{"formula": "LaY2ScIn4", "sg": "R-3m, No. 166", "case": "(11-20) slab, 13.1 Å thick", "xc": "HSE06", "density of electronic states g(E) within roughly 0.2 eV on either side of the Fermi level [states/eV per atom]": 0.595}
{"formula": "MnPtNi4", "sg": "P2/m", "xc": "r2SCAN+rVV10", "theoretical energy band gap [eV]": 0.0}
{"formula": "Ni2CuAl3", "sg": "P4/mmm, No. 123", "xc": "PBEsol+DMFT", "largest local d moment surviving at long times in the paramagnet [Bohr magnetons]": 0.021, "largest unscreened (instantaneous) d-shell local moment [Bohr magnetons]": 0.923}
{"formula": "RhPt2B", "sg": "Pmmn, No. 59", "case": "(100) slab, 6.9 Å thick", "xc": "SG4", "density of electronic states g(E) within roughly 0.2 eV on either side of the Fermi level [states/eV per atom]": 0.834}